Calculated properties

DFT (PBE) predicts that NaLiNbO2 (P3m1) (at 2.5 GPa) has an average DOS within approximately ±0.2 eV of the Fermi level of 0.346 states/eV per atom.
rev-vdW-DF2 predicts that Cu2PbSnTe5 (P3m1) has an average DOS within approximately ±0.2 eV of the Fermi level of 0.579 states/eV per atom.
DFT-LDA predicts that a sheet of ordered ZrSSe0.5Te0.5 (on the lattice of Mo2S2SeTe) has an average DOS within approximately ±0.2 eV of the Fermi level of 0.810 states/eV per atom.
DFT (r2SCAN) predicts that cubic BaPbO3 (Pm-3m) (remark: doubtful) has an average DOS within approximately ±0.2 eV of the Fermi level of 0.085 states/eV per atom.
DFT (PBEsol) predicts that Ag6InSn (P4/mmm) (-4.5% biaxial strain in the (001) plane, other dimensions held) has an average DOS within approximately ±0.2 eV of the Fermi level of 0.278 states/eV per atom and an avg. in-plane stress (+ = tension) of -12.97 GPa.
DFT (PBE) gives Nb2CN (R-3m) an average DOS within approximately ±0.2 eV of the Fermi level of 0.314 states/eV per atom and an average electron speed at the Fermi level of 7.391 10⁵ m/s.
DFT (r2SCAN) gives Pd2Pt3 (I4/mmm) (on the lattice of Pd2Ni3) an average DOS within approximately ±0.2 eV of the Fermi level of 1.310 states/eV per atom.
DFT-LDA predicts that Ga2NAs (P3m1) (on the lattice of Ga2NP) has an average DOS within approximately ±0.2 eV of the Fermi level of 0.125 states/eV per atom.
DFT (PBEsol) gives Ag3Cu3Sn2 (Pmm2) an average DOS within approximately ±0.2 eV of the Fermi level of 0.288 states/eV per atom.
AM05 gives Ti2PdNiSi4 (Pm) (at 3 GPa) an average DOS within approximately ±0.2 eV of the Fermi level of 0.445 states/eV per atom.
vdW-DF-cx gives RuNiGe2 (Pmc2_1) (+1.2% biaxial strain in the (001) plane) an average DOS within approximately ±0.2 eV of the Fermi level of 0.275 states/eV per atom.
DFT (r2SCAN) gives ordered SnS0.5Te0.5 (P4/mmm) (on the lattice of Ge2STe) an average DOS within approximately ±0.2 eV of the Fermi level of 0.152 states/eV per atom and an average electron speed at the Fermi level of 5.379 10⁵ m/s.
DFT (PBEsol) predicts that beta-tin Ge has an average DOS within approximately ±0.2 eV of the Fermi level of 0.410 states/eV per atom and an average electron speed at the Fermi level of 13.20 10⁵ m/s.
rev-vdW-DF2 gives SnSeTe (P-6m2) (on the lattice of MoSeTe) an average DOS within approximately ±0.2 eV of the Fermi level of 0.643 states/eV per atom.
DFT (PBE) gives PdNi3GeSi3 (Pm) (at 12 GPa) an average DOS within approximately ±0.2 eV of the Fermi level of 0.308 states/eV per atom.
PW91 predicts that TaNb2C3 (Immm) (+1% biaxial strain in the (001) plane) has an average DOS within approximately ±0.2 eV of the Fermi level of 0.348 states/eV per atom, an E_strain of 4.415 meV per atom and an avg. in-plane stress (+ = tension) of 6.123 GPa.
DFT (PBEsol) predicts that CdSnAsBi (R3m) (remark: doubtful) has an average DOS within approximately ±0.2 eV of the Fermi level of 0.093 states/eV per atom.
DFT (PBEsol) gives Sc2BC2 (I4/mmm) an average DOS within approximately ±0.2 eV of the Fermi level of 0.382 states/eV per atom.
DFT (PBEsol) predicts that CeHf3Si4 (Pm) (remark: doubtful) has an average DOS within approximately ±0.2 eV of the Fermi level of 0.659 states/eV per atom.
revPBE predicts that PbCdSTe (P4/mmm) (at 2 GPa) has an average DOS within approximately ±0.2 eV of the Fermi level of 0.138 states/eV per atom.
PBE+D3(BJ) predicts that FePSe3 (R-3) (-0.5% biaxial strain in the (0001) plane) (remark: doubtful) has an average DOS within approximately ±0.2 eV of the Fermi level of 0.503 states/eV per atom, an E_strain of 0.212 meV per atom and an avg. in-plane stress (+ = tension) of -0.704 GPa.
DFT-LDA predicts that Ag2CuSn (P3m1) (at 2.5 GPa) has an average DOS within approximately ±0.2 eV of the Fermi level of 0.345 states/eV per atom.
DFT (PBE) predicts that Ni5Au2 (C2/m) (-1% biaxial strain in the (001) plane) has an average DOS within approximately ±0.2 eV of the Fermi level of 1.681 states/eV per atom, a spin polarisation in the vicinity of the Fermi level of -77.29 %, a largest single-site spin moment (m_max) of 0.548 μB, an E_strain of 1.615 meV per atom and an avg. in-plane stress (+ = tension) of -2.081 GPa.
DFT (r2SCAN) predicts that OsTcO6 (P4/mmm) has an average DOS within approximately ±0.2 eV of the Fermi level of 0.287 states/eV per atom.